DFT results

- In2Ga5Sb7 (Cm, No. 8), Si(Sb) defect (site 3 of 7), 1 out of 21: PBEsol (remark: doubtful) substitution energy 0.67 eV